Calculated properties

DFT-HSE06 run on HfSe in F4̄3m, no. 216 finished: electronic density of states near the Fermi level (within about 0.2 eV) = 1.184 states/eV per atom, average electron speed at the Fermi level = 3.174 10⁵ m/s
v2-sregTM run on WV₂S₆ in R3̄, no. 148 finished: electronic density of states near the Fermi level (within about 0.2 eV) = 0.666 states/eV per atom
rVV10 run on Ca₂GeI₆ in R3̄m, no. 166 finished: c33 = 25.02 GPa, c44 = 6.80 GPa, ν_H = 0.282
r²SCAN-L run on ScGe in Cmcm, no. 63 finished: calculated bandgap energy = 0.00 eV
DFT-HSE06 run on BaIn₂Ga₂ in I4/mmm, no. 139, biaxially strained by +3.6% in the (110) plane, cell otherwise fixed (remark: without LO-TO splitting) finished: highest optical phonon frequency at Γ = 178 cm^-1
DFT-HSE06 run on CaLaAuCu in P3m1, no. 156 (remark: without LO-TO splitting) finished: highest optical phonon frequency at Γ = 215 cm^-1
DFT (LDA) run on MgTaAu₂ in P4/mmm, no. 123 (remark: doubtful: it includes the strain energy of another functional's geometry) finished: E_f = -0.32 eV atom⁻¹
DFT-PBEsol run on In4As3Sb in R3m, -1% biaxial strain in the (0001) plane finished: E_strained − E_unstrained = 1.998 meV atom⁻¹, half-trace of the in-plane stress tensor (compression negative) = -1.088 GPa
MGGAC run on Ti3MnFe2 in P4/mmm, at 2 GPa finished: net magnetization = 0.10 μB/atom
DD-RSH-CAM run on CaSiAs₂ in I4̄2d, no. 122 finished: calculated bandgap energy = 1.51 eV
DFT-HSE06 run on LuCuSi in P6₃mc, no. 186 finished: min. optical phonon freq. at Γ (imag. as negative) = 101.8 cm^-1
HSE03 run on Ti₃Cu₂ in I4/mmm, no. 139, pressure: 2 GPa finished: atomic volume = 14.7 Å3/atom